{"compound": "HfZrS2Se2", "system": "isolated sheet, under an in-plane biaxial strain of +2%", "method": "DFT-PBE", "IP [eV]": 6.0}